At the scalar-relativistic r2SCAN level, a pair of neutral As and Zr atoms in vacuum (energetically lowest electronic state obtained) shows an energy of the next electron configuration found above the lowest (0.35 Å apart) of 0.05 eV, an energy of the next electron configuration found above the lowest (0.4 Å apart) of 0.58 eV, an energy of the next electron configuration found above the lowest (0.45 Å apart) of 0.09 eV, an energy of the next electron configuration found above the lowest (0.6 Å apart) of 0.62 eV, an energy of the next electron configuration found above the lowest (0.9 Å apart) of 0.97 eV and an energy of the next electron configuration found above the lowest (1 Å apart) of 0.17 eV. At the scalar-relativistic r2SCAN level, a pair of neutral Li and W atoms in vacuum (energetically lowest electronic state obtained) shows an energy of the next electron configuration found above the lowest (1.5 Å apart) of 0.01 eV, an energy of the next electron configuration found above the lowest (1.6 Å apart) of 0.44 eV and an energy of the next electron configuration found above the lowest (1.8 Å apart) of 0.76 eV. According to scalar-relativistic r2SCAN, an isolated pair of neutral Li and Sc atoms (lowest electronic state found) has an energy of the next electron configuration found above the lowest (0.1 Å apart) of 0.38 eV, an energy of the next electron configuration found above the lowest (0.125 Å apart) of 0.58 eV, an energy of the next electron configuration found above the lowest (0.15 Å apart) of 0.52 eV, an energy of the next electron configuration found above the lowest (0.2 Å apart) of 0.59 eV, an energy of the next electron configuration found above the lowest (0.45 Å apart) of 0.96 eV and an energy of the next electron configuration found above the lowest (0.5 Å apart) of 0.41 eV. At the scalar-relativistic r2SCAN level, a pair of neutral Na and Tc atoms in vacuum (energetically lowest electronic state obtained) shows an energy of the next electron configuration found above the lowest (0.25 Å apart) of 0.63 eV, an energy of the next electron configuration found above the lowest (0.35 Å apart) of 0.90 eV, an energy of the next electron configuration found above the lowest (0.4 Å apart) of 0.10 eV, an energy of the next electron configuration found above the lowest (0.5 Å apart) of 1 eV, an energy of the next electron configuration found above the lowest (0.8 Å apart) of 0.66 eV and an energy of the next electron configuration found above the lowest (1.2 Å apart) of 0.06 eV. According to scalar-relativistic r2SCAN, an isolated pair of neutral Ca and Hg atoms (lowest electronic state found) has an energy of the next electron configuration found above the lowest (1.6 Å apart) of 0.18 eV, an energy of the next electron configuration found above the lowest (1.8 Å apart) of 0.23 eV, an energy of the next electron configuration found above the lowest (2 Å apart) of 0.55 eV, an energy of the next electron configuration found above the lowest (2.2 Å apart) of 0.29 eV, an energy of the next electron configuration found above the lowest (2.4 Å apart) of 0.02 eV and an energy of the next electron configuration found above the lowest (2.6 Å apart) of 0.23 eV. At the scalar-relativistic r2SCAN level, an isolated pair of neutral Ni and Re atoms (lowest electronic state found) shows an energy of the next electron configuration found above the lowest (0.9 Å apart) of 0.19 eV, an energy of the next electron configuration found above the lowest (1 Å apart) of 0.15 eV, an energy of the next electron configuration found above the lowest (1.1 Å apart) of 0.41 eV, an energy of the next electron configuration found above the lowest (1.2 Å apart) of 0.32 eV, an energy of the next electron configuration found above the lowest (1.3 Å apart) of 0.21 eV and an energy of the next electron configuration found above the lowest (1.4 Å apart) of 0.17 eV. At the scalar-relativistic r2SCAN level, a pair of neutral Sn and Hg atoms in vacuum (energetically lowest electronic state obtained) shows an energy of the next electron configuration found above the lowest (2.2 Å apart) of 0.96 eV, an energy of the next electron configuration found above the lowest (2.4 Å apart) of 0.99 eV and an energy of the next electron configuration found above the lowest (2.6 Å apart) of 0.78 eV. According to scalar-relativistic r2SCAN, a pair of neutral Cu and Ba atoms in vacuum (energetically lowest electronic state obtained) has an energy of the next electron configuration found above the lowest (0.45 Å apart) of 0.67 eV, an energy of the next electron configuration found above the lowest (0.5 Å apart) of 0.33 eV, an energy of the next electron configuration found above the lowest (0.6 Å apart) of 0.29 eV, an energy of the next electron configuration found above the lowest (0.7 Å apart) of 0.04 eV, an energy of the next electron configuration found above the lowest (0.8 Å apart) of 0.06 eV and an energy of the next electron configuration found above the lowest (0.9 Å apart) of 0.63 eV. According to scalar-relativistic r2SCAN, an isolated pair of neutral Nb and W atoms (lowest electronic state found) has an energy of the next electron configuration found above the lowest (0.8 Å apart) of 0.90 eV, an energy of the next electron configuration found above the lowest (1.8 Å apart) of 0.19 eV and an energy of the next electron configuration found above the lowest (2 Å apart) of 0.05 eV. According to scalar-relativistic r2SCAN, an isolated pair of neutral Na and Hf atoms (lowest electronic state found) has an energy of the next electron configuration found above the lowest (1.3 Å apart) of 0.22 eV, an energy of the next electron configuration found above the lowest (1.4 Å apart) of 0.25 eV, an energy of the next electron configuration found above the lowest (1.5 Å apart) of 0.59 eV, an energy of the next electron configuration found above the lowest (1.6 Å apart) of 0.81 eV, an energy of the next electron configuration found above the lowest (1.8 Å apart) of 0.64 eV and an energy of the next electron configuration found above the lowest (2 Å apart) of 0.50 eV. At the scalar-relativistic r2SCAN level, an isolated pair of neutral Mo and Pb atoms (lowest electronic state found) shows an energy of the next electron configuration found above the lowest (0.4 Å apart) of 0.86 eV, an energy of the next electron configuration found above the lowest (0.5 Å apart) of 0.15 eV, an energy of the next electron configuration found above the lowest (1.3 Å apart) of 0.43 eV, an energy of the next electron configuration found above the lowest (1.4 Å apart) of 0.40 eV, an energy of the next electron configuration found above the lowest (1.5 Å apart) of 0.55 eV and an energy of the next electron configuration found above the lowest (1.6 Å apart) of 0.45 eV. According to scalar-relativistic r2SCAN, a pair of neutral Al and Ir atoms in vacuum (energetically lowest electronic state obtained) has an energy of the next electron configuration found above the lowest (1.4 Å apart) of 0.90 eV, an energy of the next electron configuration found above the lowest (1.5 Å apart) of 0.25 eV, an energy of the next electron configuration found above the lowest (1.6 Å apart) of 0.25 eV and an energy of the next electron configuration found above the lowest (1.8 Å apart) of 0.83 eV. According to scalar-relativistic r2SCAN, a pair of neutral Sr and Cd atoms in vacuum (energetically lowest electronic state obtained) has an energy of the next electron configuration found above the lowest (0.3 Å apart) of 0.52 eV, an energy of the next electron configuration found above the lowest (0.35 Å apart) of 0.24 eV, an energy of the next electron configuration found above the lowest (0.4 Å apart) of 0.56 eV, an energy of the next electron configuration found above the lowest (0.45 Å apart) of 0.15 eV, an energy of the next electron configuration found above the lowest (0.5 Å apart) of 0.21 eV and an energy of the next electron configuration found above the lowest (0.6 Å apart) of 0.52 eV. At the scalar-relativistic r2SCAN level, a pair of neutral Ca and Sr atoms in vacuum (energetically lowest electronic state obtained) shows an energy of the next electron configuration found above the lowest (0.25 Å apart) of 0.03 eV, an energy of the next electron configuration found above the lowest (0.3 Å apart) of 0.10 eV, an energy of the next electron configuration found above the lowest (0.35 Å apart) of 0.14 eV, an energy of the next electron configuration found above the lowest (0.6 Å apart) of 0.17 eV, an energy of the next electron configuration found above the lowest (0.7 Å apart) of 0.28 eV and an energy of the next electron configuration found above the lowest (0.8 Å apart) of 0.74 eV. According to scalar-relativistic r2SCAN, a pair of neutral O and Ga atoms in vacuum (energetically lowest electronic state obtained) has an energy of the next electron configuration found above the lowest (0.7 Å apart) of 0.29 eV and an energy of the next electron configuration found above the lowest (0.8 Å apart) of 0.39 eV. At the scalar-relativistic r2SCAN level, a pair of neutral Al and Mn atoms in vacuum (energetically lowest electronic state obtained) shows an energy of the next electron configuration found above the lowest (1.2 Å apart) of 0.33 eV, an energy of the next electron configuration found above the lowest (1.3 Å apart) of 0.83 eV, an energy of the next electron configuration found above the lowest (2 Å apart) of 0.63 eV and an energy of the next electron configuration found above the lowest (2.2 Å apart) of 0.11 eV. At the scalar-relativistic r2SCAN level, a pair of neutral Cd and La atoms in vacuum (energetically lowest electronic state obtained) shows an energy of the next electron configuration found above the lowest (0.35 Å apart) of 0.25 eV, an energy of the next electron configuration found above the lowest (0.45 Å apart) of 0.38 eV, an energy of the next electron configuration found above the lowest (0.5 Å apart) of 0.37 eV, an energy of the next electron configuration found above the lowest (0.6 Å apart) of 0.76 eV, an energy of the next electron configuration found above the lowest (0.7 Å apart) of 0.48 eV and an energy of the next electron configuration found above the lowest (0.8 Å apart) of 0.37 eV. At the scalar-relativistic r2SCAN level, a pair of neutral V and In atoms in vacuum (energetically lowest electronic state obtained) shows an energy of the next electron configuration found above the lowest (1.6 Å apart) of 0.02 eV, an energy of the next electron configuration found above the lowest (1.8 Å apart) of 0.42 eV, an energy of the next electron configuration found above the lowest (2 Å apart) of 0.46 eV, an energy of the next electron configuration found above the lowest (2.2 Å apart) of 0.52 eV and an energy of the next electron configuration found above the lowest (2.4 Å apart) of 0.51 eV. According to scalar-relativistic r2SCAN, a pair of neutral Be and S atoms in vacuum (energetically lowest electronic state obtained) has an energy of the next electron configuration found above the lowest (0.07 Å apart) of 0.10 eV and an energy of the next electron configuration found above the lowest (0.1 Å apart) of 0.53 eV. According to scalar-relativistic r2SCAN, an isolated pair of neutral Ge and Re atoms (lowest electronic state found) has an energy of the next electron configuration found above the lowest (0.35 Å apart) of 0.42 eV, an energy of the next electron configuration found above the lowest (0.4 Å apart) of 0.09 eV, an energy of the next electron configuration found above the lowest (0.45 Å apart) of 0.27 eV, an energy of the next electron configuration found above the lowest (0.5 Å apart) of 0.98 eV, an energy of the next electron configuration found above the lowest (1.2 Å apart) of 0.29 eV and an energy of the next electron configuration found above the lowest (1.3 Å apart) of 0.04 eV. At the scalar-relativistic r2SCAN level, a pair of neutral Fe and Ag atoms in vacuum (energetically lowest electronic state obtained) shows an energy of the next electron configuration found above the lowest (0.9 Å apart) of 0.55 eV, an energy of the next electron configuration found above the lowest (1 Å apart) of 0.76 eV, an energy of the next electron configuration found above the lowest (1.1 Å apart) of 0.37 eV, an energy of the next electron configuration found above the lowest (1.2 Å apart) of 0.55 eV, an energy of the next electron configuration found above the lowest (1.3 Å apart) of 0.90 eV and an energy of the next electron configuration found above the lowest (1.4 Å apart) of 0.15 eV. At the scalar-relativistic r2SCAN level, a pair of neutral Kr and Pt atoms in vacuum (energetically lowest electronic state obtained) shows an energy of the next electron configuration found above the lowest (2.6 Å apart) of 0.01 eV. According to scalar-relativistic r2SCAN, an isolated pair of neutral Si and Sn atoms (lowest electronic state found) has an energy of the next electron configuration found above the lowest (0.4 Å apart) of 0.84 eV, an energy of the next electron configuration found above the lowest (0.5 Å apart) of 0.08 eV, an energy of the next electron configuration found above the lowest (0.6 Å apart) of 0.76 eV, an energy of the next electron configuration found above the lowest (1.8 Å apart) of 0.43 eV, an energy of the next electron configuration found above the lowest (2 Å apart) of 0.31 eV and an energy of the next electron configuration found above the lowest (2.2 Å apart) of 0.34 eV. At the scalar-relativistic r2SCAN level, a pair of neutral Ar and Tc atoms in vacuum (energetically lowest electronic state obtained) shows an energy of the next electron configuration found above the lowest (2.6 Å apart) of 0.14 eV, an energy of the next electron configuration found above the lowest (2.8 Å apart) of 0.14 eV and an energy of the next electron configuration found above the lowest (3 Å apart) of 0.14 eV.